{"formula": "orthorhombic In5Th3(110) surface", "sg": "Cmcm, no. 63", "case": "terminated by In over Th", "xc": "r²SCAN", "E_surf [J m⁻²]": 1.11}
{"formula": "ZnGa1.5Al0.5O4", "sg": "Fd-3m, no. 227", "case": "chemically disordered alloy", "xc": "r²SCAN", "formation energy [eV atom⁻¹]": -2.23}
{"formula": "insoluble anhydrite (CaSO4)", "case": "point defect O_i", "xc": "DD-RSH-CAM", "(1+/0) CTL above the VBM [eV]": 3.27, "(1+/0) CTL below the CBM [eV]": 7.56, "(0/1-) CTL above the VBM [eV]": 4.99, "(0/1-) CTL below the CBM [eV]": 5.84, "(1-/2-) CTL above the VBM [eV]": 7.10, "(1-/2-) CTL below the CBM [eV]": 3.73}
{"formula": "cubic Sn7Ir3(100) surface", "sg": "Im-3m, no. 229", "case": "terminated by 2 Sn over IrSn4", "xc": "r²SCAN", "WF [eV]": 4.54}
{"formula": "cubic Ga8As7P", "sg": "F-43m, no. 216", "case": "neutral point defect V_P, in the phosphorus-rich limit", "xc": "r²SCAN", "formation energy before relaxation [eV]": 4.21, "total moment difference (final − initial) [μ_B]": 0.9}
{"formula": "orthorhombic Zn3LaAs3", "sg": "Pnma, no. 62", "case": "neutral point defect V_Zn, 4c site (0.43, 0.25, 0.96), under Zn-rich conditions", "xc": "r²SCAN", "formation energy before relaxation [eV]": 1.55, "total moment difference (final − initial) [μ_B]": 0.0}
{"formula": "tetragonal Zn3P2S8", "sg": "P-4n2, no. 118", "case": "point defect N_S, Wyckoff 8i, x = 0.02, y = 0.75, z = 0.86, growth conditions giving the defect its lowest formation energy", "xc": "r2SCAN with HSE06 band edges", "remark": "further charges may be stable", "energy of defect formation with the Fermi level at the gap centre [eV]": 1.77}
{"formula": "Zr0.233Y0.767Si", "sg": "Cmcm", "case": "random alloy", "xc": "r²SCAN", "average volume per atom [Å³ per atom]": 20.7}
{"formula": "CaCu5-type Fe5Y(0001) surface", "sg": "P6/mmm, no. 191", "case": "terminated by 3 Fe over YFe2", "xc": "r²SCAN", "WF [eV]": 4.18}
{"formula": "trigonal Nb3TeI4Cl3", "sg": "P3m1, no. 156", "xc": "r2SCAN+rVV10", "calculated direct gap Eg^dir [eV]": 0.93, "calculated Eg^SOC [eV]": 0.90}
{"formula": "Cu2Cd0.75Mn0.25GeS4", "sg": "Pmn2_1, no. 31", "case": "chemically disordered alloy", "xc": "r²SCAN", "average volume per atom [Å³ per atom]": 19.6}
{"formula": "Cu2MnSiS4", "sg": "Pmn21", "case": "(120) surface, ending in CuS over MnS and S", "xc": "r²SCAN", "outward displacement of the outermost Cu atoms relative to the slab centre [Å]": -0.54, "outward displacement of the outermost S atoms relative to the slab centre [Å]": 0.02}
{"formula": "Ca2BeSi2O7", "sg": "P-421m", "case": "(100) surface, ending in CaO over SiO", "xc": "r²SCAN", "filled surface-state position with respect to the VB maximum [eV]": 0.15, "unoccupied surface-state position below the conduction band edge [eV]": 1.75, "mean of the two principal surface stresses (tension positive) [N/m]": -0.6}
{"formula": "triclinic AlBi2Se2BrCl4(001) surface", "sg": "P-1, no. 2", "case": "terminated by a half-occupied layer of Cl over Al, 2 Cl, a half-occupied layer of Cl and Se, from the bulk band edges", "xc": "r2SCAN+rVV10", "electron affinity [eV]": 6.26}
{"formula": "trigonal Zn2CaAs2", "sg": "P-3m1, no. 164", "case": "point defect Li_Ca, growth conditions giving the lowest defect formation energy", "xc": "r2SCAN with HSE06 band edges", "energy of defect formation with the Fermi level at the gap centre [eV]": -0.35}
{"formula": "monoclinic FeI2(001) surface", "sg": "C2/m, no. 12", "case": "terminated by I over Fe, from the bulk band edges", "xc": "r2SCAN+U+rVV10", "VBM depth below vacuum [eV]": 6.27}
{"formula": "tetragonal In4AgPd3Ba2(001) surface", "sg": "P-4m2, no. 115", "case": "terminated by Pd over 2 In and, on the other side, terminated by Ba over In", "xc": "r²SCAN", "mean surface energy γ [J m⁻²]": 0.82, "mean tensile surface stress τ (in-plane average) [N/m]": -0.6}
{"formula": "WMoS4", "sg": "Cmm2", "case": "Nb on Mo's site", "xc": "r2SCAN+rVV10 with HSE06 band edges", "(0/1-) CTL above the VBM [eV]": 0.10, "(0/1-) CTL below the CBM [eV]": 1.43}
{"formula": "SmBO3", "sg": "P-1", "case": "interstitial O", "xc": "r2SCAN with HSE06 band edges", "remark": "further charges may be stable", "no-phonon line energy for electron trapping by the defect in charge state -1 [eV]": 4.58, "Franck–Condon shift for electron capture at charge -1 [eV]": 1.83, "average phonon energy for electron capture in charge state -1 [meV]": 76, "HR factor S, lower limit (e⁻ capture, charge state -1)": 24.1, "classical energy barrier to non-radiative electron capture by the defect in charge state -1 [eV]": 1.04, "PL peak position for radiative electron capture by the -1 charge state [eV]": 2.75}
{"formula": "monoclinic NbTaO5(20-1) surface", "sg": "Cc, no. 9", "case": "terminated by O over O, O, Ta, a half-occupied layer of O and Nb, from the bulk band edges", "xc": "HSE06", "VBM depth below vacuum [eV]": 10.46}
{"formula": "2H-WSe2", "case": "point defect H_i, growth conditions giving the lowest defect formation energy", "xc": "r2SCAN+rVV10 with HSE06 band edges", "formation energy E_f of the defect with charge +1 for a Fermi level at the top of the valence band [eV]": 0.94, "formation energy E_f of the defect with charge 0 for a Fermi level at the top of the valence band [eV]": 2.11, "formation energy E_f of the defect with charge -1 for a Fermi level at the top of the valence band [eV]": 3.56}
{"formula": "Ca3CuIrO6", "sg": "C2/c", "xc": "r²SCAN", "net magnetization [μ_B/atom]": 0.00}
{"formula": "monoclinic HfO2", "sg": "P21/c", "case": "N on O's site next to Si on Hf's site", "xc": "HSE06", "remark": "some electrons of N_O–Si_Hf(-2) may be the host's own", "(1-/2-) CTL above the VBM [eV]": 5.44, "(1-/2-) CTL below the CBM [eV]": 0.24}
{"formula": "monoclinic MnGeS4(100) surface", "sg": "C2/m, no. 12", "case": "terminated by 2 S over MnGe", "xc": "r2SCAN+rVV10", "outward displacement of the outermost S atoms relative to the slab centre [Å]": 0.01}
{"formula": "tetragonal Ni4Ti3Sb4(001) surface", "sg": "I-42m, no. 121", "case": "terminated by 2 Ni over Sb, from the bulk band edges", "xc": "HSE06", "VBM depth below vacuum [eV]": 4.45}
{"formula": "trigonal Cu2CaF9(01-11) surface", "sg": "P321, no. 150", "case": "terminated by a half-occupied layer of F over F and 3 F, from the bulk band edges", "xc": "r²SCAN", "remark": "The work function lies outside the usual range, so it may be wrong; The electron affinity lies outside the usual range, so it may be wrong", "electron affinity [eV]": 9.06}
{"formula": "rhombohedral C8H2Mn2O6(02-21) surface", "sg": "R-3, no. 148", "case": "terminated by a half-occupied layer of O over O, a half-occupied layer of O, C, H, Mn, HO, Mn, HC, O, C, C2O2, 2 C, MnC, C, O, CO, 2 C, 2 C, CO, O, C, MnC, 2 C, C2O2, C, O, HC, Mn, HO, Mn, H, C, 2 O, O, O, 2 O and C, from the bulk band edges", "xc": "HSE06", "VBM depth below vacuum [eV]": 6.52}
{"formula": "GaRuF6", "sg": "R-3", "case": "(01-12) surface, ending in F over 2 F, from the bulk band edges", "xc": "r²SCAN", "VBM depth below vacuum [eV]": 7.40}
{"formula": "4H-SiC", "sg": "P6_3mc, no. 186", "case": "As_Si-Be_Si pair", "xc": "r²SCAN", "(0/1-) CTL above the VBM [eV]": 0.41}
{"formula": "Y2Cr2Si2C", "sg": "C2/m", "case": "(100) surface, ending in half a plane of Y over C and, on the other side, ending in half a plane of Y over Si", "xc": "r²SCAN", "mean surface energy γ [J m⁻²]": 2.01, "mean tensile surface stress τ (in-plane average) [N/m]": 0.4}
{"formula": "monoclinic ZrHfO4", "sg": "Pc, no. 7", "case": "Sr_Hf-Sr_Hf pair, ordered alloy phase", "xc": "HSE06", "remark": "the host may rearrange around Sr_Hf–Sr_Hf(+1); a lower state of Sr_Hf–Sr_Hf(+1) may be missing; the host may rearrange around Sr_Hf(+2)", "pairing energy (positive means attraction) for Fermi level at the host's own trapped hole's level [eV]": -0.09}
{"formula": "perovskite-type Rh3YB(110) surface", "case": "terminated by 2 Rh over YRhB", "xc": "r²SCAN", "WF [eV]": 4.13}